{"formula": "rutile MgF2", "sg": "P42/mnm", "case": "C on Mg's site", "xc": "HSE06", "nearest-neighbor C-F distance (charge state +2) [Å]": 1.30, "displacement of C from the lattice site in charge state +2 [Å]": 0.54, "nearest-neighbor C-F distance (charge state +1) [Å]": 1.32, "displacement of C from the lattice site in charge state +1 [Å]": 0.56, "nearest-neighbor C-F distance (charge state 0) [Å]": 1.49, "displacement of C from the lattice site in charge state 0 [Å]": 0.53}